Simulation summary

formula & symmetry & case & method & remark & result \\
\hline
monoclinic Al4N3P & Pm, #6 & (001) biaxial strain, ε = +3% & PET-OMAD-S (machine-learned potential) & - & average volume per atom 13.0 Å³ per atom \\
tetragonal La2CoIrGe2 (lanthanum cobalt iridium germanide) & P-4m2, #115 & - & r2SCAN+rVV10 & - & density of states N(E) averaged over approximately EF ± 0.4 eV 0.579 states/eV per atom; degree of spin polarisation around EF 14.42 %; max. atomic spin moment ms 1.123 μB; LaCoGe–LaIrGe mixing energy (P4/nmm endmembers as reference) 8.238 meV per atom \\
cubic spinel Zn2GeO4 & - & - & SevenNet-l3i5 (machine-learned potential) & - & enthalpy of formation -1.49 eV atom⁻¹ \\
ScZn2Ga & P4/mmm & - & PET-OMat-S (machine-learned potential) & - & lowest zone-centre optic mode frequency (negative when imaginary) 109.4 cm-1 \\
tetragonal intermetallic Ca3CuSn2 & P4/mmm, #123 & - & SevenNet-l3i5 (machine-learned potential) & - & lowest zone-centre optic mode frequency (negative when imaginary) 41.38 cm-1 \\
monoclinic LaCN2I & P2_1/m, #11 & - & DFT-r2SCAN & - & ρ 5.412 g/cm³; ⟨dNN⟩ 1.914 Å; unit cell dimension a 5.505 Å; cell parameter along the b axis 4.180 Å; cell length c 8.256 Å; β (conventional cell) 98.88 deg \\
tetragonal CsNaS (cesium sodium sulfide) & P4/nmm, #129 & - & DFT-PBEsol & without LO-TO splitting & ω_max(Γ) 217 cm-1 \\
trigonal Re2SSeTe2 & P3m1, #156 & - & r2SCAN+D3(BJ) & - & density of states N(E) averaged over approximately EF ± 0.2 eV 0.561 states/eV per atom; max. atomic spin moment ms 0.822 μB \\
monoclinic intermetallic ZrAg2In & P2/m, #10 & - & DFT-PBEsol & - & electron-phonon resistivity at 300 K 17.2 micro-ohm cm \\
monoclinic Si4Se5SO2 & C2, #5 & - & r2SCAN+D3(BJ) & doubtful: it includes the strain energy of another functional's geometry & Si2S3O–Si2Se3O mixing energy (C2 endmembers as reference) 0.790 meV per atom \\
orthorhombic intermetallic Pd3Ag & Cmmm, #65 & - & DFT-HSE06 & - & average volume per atom 15.5 Å³ per atom \\
orthorhombic intermetallic Fe3Co2 & Fmmm, #69 & - & DFT-r2SCAN & - & net magnetization 2.39 μB per atom \\